r2SCAN meta-GGA gives F diffusion in bulk Rh (remark: this method missed its lab check) a migration barrier of the pair of substitutional F and a vacancy on Rh sites of 1.91 eV and a migration barrier of the interstitial F of 1.04 eV.